DFT results

When Pt<sub>6</sub>MnZr [P4/mmm] is calculated with r²SCAN, the density ρ is 17.47 g/cm³, the energy relative to competing phases is -5 meV per atom, the E<sub>coh</sub> per atom is 6.20 eV atom⁻¹ and the DOS at the Fermi level is 0.68 per eV per atom.
When Hf<sub>2</sub>Te<sub>3</sub> [R-3] is calculated with vdW-DF-cx, the density ρ is 9.14 g/cm³, the energy relative to competing phases is 10 meV per atom and the DOS at the Fermi level is 0.41 per eV per atom.
We ran r2SCAN+U on VSbO<sub>5</sub> [C2/c] and found that its density ρ is 4.16 g/cm³ and its energy relative to competing phases is -34 meV per atom.
When α-MnMoO4-type VCrO<sub>4</sub> is calculated with r2SCAN+U, the density ρ is 3.93 g/cm³ and the energy relative to competing phases is 12 meV per atom.
When Nb<sub>2</sub>TiC<sub>3</sub> [C2/c] is calculated with r²SCAN, the density ρ is 6.85 g/cm³, the energy relative to competing phases is -5 meV per atom, the E<sub>coh</sub> per atom is 7.52 eV atom⁻¹ and the DOS at the Fermi level is 0.30 per eV per atom.
We ran r²SCAN on Ti5Al2C3 [R-3m] and found that its density ρ is 4.16 g/cm³, its energy relative to competing phases is 0 meV per atom, its E<sub>coh</sub> per atom is 6.19 eV atom⁻¹ and its DOS at the Fermi level is 0.31 per eV per atom.
We ran r²SCAN on RuMn<sub>4</sub>Ta<sub>5</sub> [P4/mmm] and found that its density ρ is 14.10 g/cm³, its energy relative to competing phases is 2 meV per atom, its E<sub>coh</sub> per atom is 6.09 eV atom⁻¹ and its DOS at the Fermi level is 0.28 per eV per atom.
When MnP-type MoAs is calculated with r²SCAN, the density ρ is 8.72 g/cm³, the energy relative to competing phases is 44 meV per atom, the E<sub>coh</sub> per atom is 4.52 eV atom⁻¹ and the DOS at the Fermi level is 0.51 per eV per atom.